DFT results

GGA-PBEsol gives RhCu (space group P-6m2) (under biaxial strain of +1% in the (0001) plane) a density of states within about 0.2 eV of the Fermi level of 1.382 states/eV per atom, a mean Fermi velocity of 2.707 10⁵ m/s, a spin polarisation near the Fermi level of -12.78 %, a largest spin moment on one atom of 0.234 μB, an energy relative to the unstrained cell of 2.942 meV/atom and a mean in-plane stress, positive in tension of 4.098 GPa.
MACE-MPA-0+D3(BJ) (machine-learned potential) predicts that WMoSe$_{4}$ (space group P-3m1) (uniaxial [11-20] strain of -0.5%) has an energy relative to the unstrained cell of 0.292 meV/atom and a uniaxial stress, positive in tension of -0.922 GPa.